formula & method & closest atomic contact across the interface [Å] & interface dipole (ID) [eV] \\
\hline
film of Pd(111) on tetragonal GeO$_2$(100) & r2SCAN+rVV10 & 2.17 & -0.828 \\